* the reaction CH3CHCH2* → CH3CHCH* + H* on Rh(100): rev-vdW-DF2 stretched C-H bond length in the TS geometry (bond breaking) 1.56 Å, magnitude of the TS imaginary frequency with the slab atoms held fixed 855 1/cm, total net Bader charge of the adsorbed species in the TS geometry -0.20 e, zero-point energy correction to the forward activation energy -0.16 eV